{"compound": "BaAu", "space_group": "Pnma", "method": "DFT-r2SCAN", "nearest neighbours (Au–Au) [Å]": 3.13, "nearest neighbours (Ba–Au) [Å]": 3.41}